DFT results

## the reaction cyclo[C(CH3)CHC(CH3)OSiO]* → SiOC(CH3)(CHC(CH3)(O))* on Rh(111)
RPBE//rev-vdW-DF2 results
activation barrier from the adsorbed reactant: 1.22 eV

## the reaction AlH(N(CH3)3)* → AlH* + N(CH3)3* on Al/Co-terminated CoAl(110)
RPBE//rev-vdW-DF2 results
remark: further bonds break past the saddle
activation barrier from the adsorbed reactant: 1.15 eV